| formula | space group | theory | remark | ΔE relative to P212121 [meV/atom] |
|---|---|---|---|---|
| rutile tellurium dioxide | - | PW91 | doubtful: it includes the strain energy of another functional's geometry | 81.75 |
| cesium monoantimonide (CsSb) | P6$_{3}$/mmc | rev-vdW-DF2 | doubtful: it includes the strain energy of another functional's geometry | 1049 |
| germanium difluoride (GeF$_{2}$) | Pnma | LDA | doubtful: it includes the strain energy of another functional's geometry | 21.65 |